| Compound | Symmetry | Theory | Result | experimental value |
|---|---|---|---|---|
| gamma′-trinickel aluminide | Pm3̄m, no. 221 | DFT (PBE) | density ρ 7.43 g cm⁻³; decomposition energy ΔEd (compound minus competing phases) -48 meV/atom; E_coh 4.86 eV atom⁻¹; N(EF) 0.81 per eV per atom | density 7.5 g/cm³, cohesive energy 4.62 eV per atom (L1_2) |
| Lu₃InB | Pm3̄m, no. 221 | r2SCAN meta-GGA | magnetization M 0.00 μB per atom | - |
| MgMnTe2 | I-42d | DFT (PBE) | magnetization M 0.00 μB per atom | - |
| Ba₂ThHfO₆ | C2/m, no. 12 | r2SCAN meta-GGA | magnetization M 0.00 μB per atom | - |